Computed values

HSE06 predicts that CuPtK5O2 in P4/mmm, No. 123 has a calculated band gap of 0.78 eV.

MVS gives Sn4Cu3Co in P-3m1, No. 164 a density of states within about 0.2 eV of the Fermi level of 0.390 states/eV per atom.

In the lab, unstrained AlTi2C (MAX phase, P63/mmc) shows a band gap of 0 eV (a metal, no gap). HSE06 predicts that AlTi2C MAX phase (+4.5% biaxial strain in the (10-10) plane, other dimensions held) has a calculated band gap of 0.00 eV.

r2SCAN predicts that CsLaAs in Imm2 has a density of 5.252 g/cm³, a mean distance to the nearest neighbour of 3.135 Å, a lattice constant a of 4.505 Å, a lattice constant b of 5.856 Å, a lattice constant c of 16.62 Å and a mean distance from the Cs site to its first shell of neighbours of 3.834 Å.